* gas-phase EI fragmentation pathway HfS2 + e⁻ → HfS + S⁺ + 2e⁻: CCSD(T)//ωB97X-D3(BJ) (remark: not checked against measurements) reaction threshold energy from thermochemistry at 0 K 14.66 eV
* Cl substituting for Co at the coincidence interface of Si-terminated CoSi2(111) with Ta-terminated WC-type TaN(0001), A = 0.86 nm² per solute, coincidence lattice of 7:12 surface meshes, azimuthal rotation 10.9°, TaN strained by -2.2% and -2.2%: RPBE (remark: the same calculation in r2SCAN missed its lab check; an idealized interface, with no sites tried inside the TaN; the conductor would break within itself first) Δ(2γ_int) per solute atom in the Rice-Wang model, solute on the CoSi2 fracture surface (negative = embrittling) -3.25 eV
* the Si-terminated fluorite CoSi2(111) / 11.4 Cl atoms per nm² / Si-terminated fluorite CoSi2(111) junction, listed from the bottom up, close-packed rows parallel, the two leads twinned: DFT-r2SCAN (remark: this method missed its lab check; an idealized interface; a small or negative work is unsure) W_sep,min 0.06 J/m^2
* free-standing h-BN monolayer with an Pt adatom: rev-vdW-DF2 (remark: not checked against measurements) binding energy of the free neutral atom to the sheet (positive if bound) 1.81 eV
* substitutional Zn on the Al site at the Σ5(310)[001] symmetric tilt grain boundary of CsCl-type NiAl, solute coverage of 3.86 nm⁻²: LAK + Landauer transport (remark: the same calculation in r2SCAN missed its lab check on pure metals' clean boundaries; may not be converged) impurity-induced excess boundary resistance (resistance × area) -0.046 fΩ m², AR 0.549 fΩ m², average reflection probability R 35.4 %, conductance per area from the Landauer formula 0.6447 ×10¹⁵ S/m²
* carbon-bridged OSG (SiCOH) with bridging CH2:O = 1:3 (model Si32C16O48H32), one triplet O2 molecule, bottleneck in one amorphous cell, ringed by 8 Si, 2 C and 6 O atoms, centred 2.11 Å from the closest atom of the unperturbed matrix, shortest contact d(O–H) = 2.23 Å: r²SCAN on r²SCAN+rVV10 geometries (remark: not checked against measurements; the glass is a bond-switching model; the search can miss sites where the gas takes an electron or reacts) activation energy for permeation, from the gas phase to the top of the easiest path through the glass 0.79 eV, activation energy for diffusion, from the most stable site to the top of the easiest path through the glass 0.89 eV
* Mg-doped monoclinic HfO2 (P21/c) with Mg on 3.12% of cation sites and charge-compensating vacancies on 1.56% of O sites, epitaxial constraint: polar phase (111), biaxial strain +3%, orientation of lowest energy for this phase, 1 SQS, Hf31MgO63: r²SCAN+rVV10 mass per unit volume 10.139 g/cm^3, effective polar phonon frequency ω_eff 334 1/cm
* aqueous conversion of [Sc(NH3)(OH)(H2O)4]²⁺ (octahedral, singlet) to [Sc(NH3)(OH)(H2O)5]²⁺ (pentagonal bipyramidal, singlet), balanced with H2O(l): ωB97M-V/SMD//B3LYP-D4 with no outer waters (remark: not checked against measurements) ΔG° at 25 °C 12.3 kJ mol⁻¹
* otherwise clean GaAs(001)-c(4×4)α, reaction AsH3(g) + CH3* → AsH2* + CH4(g) (exchange with a surface group; the molecule's H atom bonds to the surface group's C atom, and the rest of the molecule stays on the surface) at a surface Ga atom, a neighbouring As bears H, the dimer is the middle one of its block, 1.28 nm² cell: r²SCAN+rVV10 TS distance between the H and C atoms that become bonded 1.38 Å, d(As–H) at the TS (bond cleaved) 1.89 Å, d(Ga–C) at the TS (bond cleaved) 2.19 Å, lower bound on the imaginary mode frequency at the first-order saddle point 1131 1/cm
* bare TiN(100), ordered monolayer of the carboxylic acid C7H6O2 (R-COOH → RCOO* + ½ H2, R = phenyl): r²SCAN+rVV10 on rev-vdW-DF2 geometries (remark: not checked against measurements; a small difference, which magnifies errors) ΔE_rxn per additional molecule for a coverage change from 3.20 to 3.74 nm⁻² (exothermic if negative) -3.1 eV, ΔE_rxn per additional molecule for a coverage change from 3.74 to 4.48 nm⁻² (exothermic if negative) -3.1 eV
* PF3 adsorbed on Si-terminated MnP-type RhSi(011) (axes b < a < c): rev-vdW-DF2 shortest interfacial P–Rh bond, adsorbate P to surface Rh 2.22 Å, longest F–P bond in the adsorbed species 1.59 Å
* amorphous Al2O3 on amorphous InGaZnO4, Al atom (bonded to 4 O at 1.78 to 1.83 Å; 2.2 Å from the defect's centre; 1.2 Å into the amorphous Al2O3 from the interface) at an O vacancy (charge +2; 0.4 Å into the amorphous Al2O3 from the interface) in a stack: DFT-HSE06 (remark: one small model of the interface; includes a wider rearrangement of the stack; atoms move off their sites) ground-state intrinsic atomic orbital charge q_IAO of Al 1.28 e
* amorphous oxide with a metal composition of In:Ga:Zn = 2:1:1, Zn atom (bonded to 5 O at 1.95 to 2.44 Å), quenched, defect-free, sample ID 2: DFT-r2SCAN (remark: such values missed their lab check; a learned potential made the glass; the sign means little, as η is near 1) ⁶⁷Zn NQCC (C_Q) 26.4 MHz, asymmetry parameter η of the electric field gradient tensor 0.91
* cubic diamond (carbon), substitutional La (La_C), charge state -1, free-carrier scattering neglected: PBEsol (partly with r²SCAN force constants) + T-matrix and Boltzmann transport (remark: the same calculation in r2SCAN missed its lab check on dopants that give free carriers; from a small supercell, whose images affect the defect strongly) number density of defects degrading the 300 K lattice thermal conductivity by 10% 1.3e+18 cm⁻³, number density of defects degrading the 300 K lattice thermal conductivity by 50% 1.5e+19 cm⁻³
* amorphous SiO2 slab with 4.1 Si-bound CH3 groups per nm² of surface, etch step (*O)2Si(CH3)2 + H2O(g) → (*O)Si(CH3)2(OH) + *OH (H2O breaking the Si-O back bond), 1.45 nm² slab cell, reaction at the Si with starting bonds of 1.64 and 1.65 Å to O and 1.84 and 1.85 Å to C, of which the 1.64 Å one is cleaved: r²SCAN+rVV10 (remark: may include the release of crowding strain; one patch of a glass that a learned potential made; one site of one small amorphous model) ΔZPE of reaction, from isolated reactants to product 0.01 eV
* baddeleyite-type hafnia, Sr on the Hf site (Sr_Hf), total spin moment of 0 μB in the 0 charge state and 1 μB in the -1 charge state, with a metastable structure in the -1 charge state: DFT-r2SCAN (remark: one charge is never the lowest (negative U); this method missed its lab check) E(0/−1) - E_VBM 0.56 eV, E_CBM - E(0/−1) 4.03 eV
* F at the coincidence interface of Rh(111) with Si-terminated 3C-SiC(111), substituting on the most open Rh site, one solute atom per 0.75 nm², matched at 4:3 surface cells, rotated by 30°, SiC strained by 0.7% and 0.7%: DFT-r2SCAN (remark: not checked against measurements; an idealized interface, with no sites tried inside the SiC) impurity segregation energy with respect to the substitutional position in bulk Rh (negative = attractive) -2.29 eV
* amorphous oxide with a metal composition of In:Ga:Zn = 4:2:3, O atom (bonded to 1 In, 2 Ga and 1 Zn; to 2 In, 2 Ga and 1 Zn without the defect; 2.80 Å from the defect) at an O vacancy holding one H (charge -1; as H on metal; the missing O was bonded to 2 In and 1 Ga; nearest metals Ga at 1.7 Å, In at 2.1 Å, Zn at 2.7 Å, In at 3.4 Å and Zn at 3.5 Å): DFT-r2SCAN (remark: such values missed their lab check; a learned potential made the glass; it may ionize in a larger cell; metals trap two of the electrons, and in HSE06 such forms are almost never as stable as charge +1; includes a lasting rearrangement of the glass) ¹⁷O C_Q -3.81 MHz, asymmetry parameter η of the electric field gradient tensor 0.60
* vitreous Ta2O5, one N2 molecule, at the TS, bottleneck of one cell, ring = 5 Ta + 5 O, d(bottleneck center–nearest atom) = 1.31 Å in the unperturbed host, guest–host d_min = 2.41 Å for N···O: r²SCAN+rVV10 (remark: a learned potential made the glass; bonds of the glass change) highest harmonic frequency of the guest (host atoms fixed) 2390 1/cm, 2nd highest harmonic vibrational wavenumber of the guest in the rigid glass 360 1/cm, harmonic wavenumber ν̃ of the 3rd highest guest mode in a rigid glass matrix 350 1/cm, harmonic vibrational frequency of the guest's 4th highest mode with the glass atoms frozen 310 1/cm, harmonic vibrational frequency of the guest's 5th highest mode with the glass atoms frozen 210 1/cm
* SiCl4 adsorbed on chlorinated rutile TiO2(110), with 2.6 terminal Cl and 2.6 bridging Cl per nm², coverage 0.87 per nm², intact: ωB97M-V//r²SCAN+rVV10 (remark: not checked against measurements; depends on the slab's thickness) adsorption energy, negative when adsorption is favourable -0.63 eV
* Sr-doped monoclinic HfO2 (P21/c) with Sr on 6.25% of cation sites and charge-compensating vacancies on 3.12% of O sites, epitaxial constraint: polar phase (001), biaxial strain +2%, orientation of lowest energy for this phase, 1 SQS, Hf30Sr2O62: DFT (LDA) (remark: not checked against measurements) calculated Eg (counting any defect levels) 3.42 eV
* the gas-phase reaction AsH2(nPr) → AsH + C3H8: transition-state theory on ωB97M-V//PBE0-D3(BJ) (remark: not checked against measurements; the products need a change of spin) log10(k∞/s⁻¹) at 200 °C -8.8, log10(k∞/s⁻¹) at 300 °C -4.9, log10(k∞/s⁻¹) at 400 °C -2.2
* dissociation of TaF5* into TaF4* and F* on N-terminated ε-TaN(10-11): RPBE//rev-vdW-DF2 (remark: this method puts whole depositions too far uphill) energy change of the surface reaction, each species adsorbed on its own -1.01 eV
* Cl on O's site in amorphous In-Ga oxide (In:Ga = 2:1), at an O site originally bonded to In at 2.08 Å, In at 2.14 Å, In at 2.15 Å, In at 2.40 Å: DD-PBE0 (remark: a learned potential made the glass; not checked against measurements; one site in one model) incorporation energy of ½Cl2 into the O vacancy (initial charge 0, final charge +1, Fermi energy at the CBM, negative if exothermic) -0.76 eV, incorporation energy of ½Cl2 into the O vacancy (initial charge +2, final charge +1, Fermi energy at the CBM, negative if exothermic) -1.08 eV